Calculated properties

formula  symmetry  theory  remark  ω$_{max}$(Γ) [1/cm]
Al$_2$Co$_3$Si  P4/mmm, No. 123  r2SCAN  without LO-TO splitting  408